Simulation summary

Compound & Symmetry & System & Functional & Calculated bandgap energy [eV] \\
\hline
Sr0.625Ca0.375V3O7 & Pnma & random alloy & HSE & 3.79 \\